DFT results

At the DFT-LDA level, ordered CdS0.5Te0.25Se0.25 (#119) shows a near-Fermi-level density of states (DOS, window half-width ≈ 0.4 eV) of 0.295 states/eV per atom. According to hybrid DFT (HSE06), MoCo3Al2 intermetallic (#123) has a near-Fermi-level density of states (DOS, window half-width ≈ 0.4 eV) of 0.214 states/eV per atom.